Computed values

compound	case	functional	remark	result
La2Si2O7 glass	reaction Si-O + HF → Si-F + H-O of one molecule with one Si-O bond, one scissile bond (1.63 Å, chosen for a low TS), attacked Si center bound to 4 O, leaving-group O to 1 Si and 2 La at 94° and 133° to the scissile bond	r²SCAN+rVV10	this method missed its lab check on reaction energies; a learned potential made the glass; other bonds change too; the search is unsure in glasses with a metal; the molecule splits at another bond first; the attacked bond doesn't fully break	ΔEr with respect to the isolated gas molecule and the empty glass host (exothermic if < 0) -0.56 eV
gaseous BF(NH2)2	name: diaminofluoroborane	binary-encounter-Bethe (BEB) theory on G0W0 levels//ωB97X-D3(BJ)	not checked against measurements	total electron-impact ionization cross section Q_ion(70 eV) 8.02 Å²; total electron-impact ionization cross section Q_ion(100 eV) 8.11 Å²; total electron-impact ionization cross section Q_ion(200 eV) 6.82 Å²; total electron-impact ionization cross section Q_ion(500 eV) 4.20 Å²; total electron-impact ionization cross section Q_ion(1000 eV) 2.60 Å²